Computed values

Calculations on the (11-20) surface plane of H-phase Ti2CS (6.3 Å slab) with DFT-PBEsol yield a surface energy of 2.55 J/m2.
With DFT-PBEsol, we obtain for LaRhSi3 [I4mm] (remark: doubtful: the average over energy may be far from the value at the Fermi level itself, and can even change the other way) a density of states within about 0.4 eV of the Fermi level of 0.335 states/eV per atom.
Calculations on a two-dimensional crystal of tungsten dioxydifluoride with DFT-PBEsol yield a lattice constant a of 5.440 Å, a lattice constant b of 5.453 Å and a height between the outermost atoms of 3.629 Å.
Calculations on Re2WMoO12 [P4mm, no. 99] with MACE-MPA-0 (machine-learned potential) yield a bulk modulus of 171 GPa.
With DFT-PBE, we obtain for a neutral vacant P site (Va_{P}) in Ga4PAs3 [R3m, no. 160] (-0.5% equibiaxial strain in (0001) ∥ cubic {111}, supercell size: 32 atoms) a theoretical gap between filled and empty levels of 0.000 eV.
With DFT-r2SCAN, we obtain for Sb on the Zn site (Sb_{Zn}) in CuZnSTe [R3m, no. 160] (dopant: Sb, 25%) a lattice constant a of 4.036 Å, a lattice constant c of 19.87 Å, a mean distance from the doped site to its 3 nearest neighbours of 2.645 Å and a change in volume per atom of 5.791 %.
Calculations on Co3CuAg2Sn2 [Pmm2, no. 25] with PET-OMat-S (machine-learned potential) yield a shear modulus (Hill average) of 32.69 GPa, a Young's modulus (Hill average) of 89.24 GPa, a highest zone-centre vibration of the computed cell of 210.3 cm⁻¹, a Poisson's ratio (Hill average) of 0.365, a longitudinal speed of sound in a polycrystal of 4.035 km/s and a transverse speed of sound in a polycrystal of 1.861 km/s.
With DFT-r2SCAN, we obtain for the (11-20) surface plane of MoRu [P-6m2, no. 187] (8.2 Å slab) a mean distance to the nearest neighbour of 2.568 Å, a distance between the film's outermost nuclei of 6.605 Å and a shortest distance between two atoms of 2.523 Å.
Calculations on the (110) surface of MnFe2Ni3 [Pmmm] (8.1 Å film) with DFT-PBEsol yield a density of states within about 0.2 eV of the Fermi level of 0.939 states/eV per atom, a spin polarisation near the Fermi level of -35.28 % and a largest spin moment on one atom of 3.562 μB.
Calculations on the (001) surface plane of elemental iron [Fd-3m, no. 227] (7.7 Å slab) with DFT-PBE yield a mean distance to the nearest neighbour of 2.390 Å, a distance between the film's outermost nuclei of 6.636 Å and a shortest distance between two atoms of 2.188 Å.
Calculations on a two-dimensional crystal of boron nitride [P-6m2, no. 187] (2L) with DFT (LDA) (remark: doubtful) yield an ionization potential of 6.16 eV.
Calculations on a neutral vacant In site (Va_{In}) (next to 4 Sb) in In4PSb3 [Pmm2, no. 25] (32-atom supercell, referenced to the pure elements) with DFT-r2SCAN (remark: doubtful) yield a formation energy of 2.46 eV.